First-principles data

[LC-ωPBE] a Ga dangling bond (backed by three N) near the interface of SiO2 on the polar faces of Al0.25Ga0.75N, 0.6 Å into the Al0.25Ga0.75N from interface 1, the metal face, (0001), of Al0.25Ga0.75N against SiO2, total charge 0, reaction: Ga• + HF → Ga-F + H (remark: one path at one site in one model; the released atom ends up bonded, not free; an end point may not be fully relaxed; the path dips below its end; not checked against measurements): E_FS relative to neutral DB + HF(g) = -1.61 eV
[r2SCAN+rVV10] silicon dangling bond back-bonded to three silicon atoms near the interface of Al2O3 with Si(001), 0.9 Å into the Si from interface 1, the upper (001) face of Si against Al2O3, total charge 0, reaction: Si• + HF → Si-F + H (remark: one path at one site in one model; the released atom ends up bonded, not free; not checked against measurements): E_FS relative to neutral DB + HF(g) = -0.44 eV, asymptotic reaction energy (separated reactants to separated products) = 0.52 eV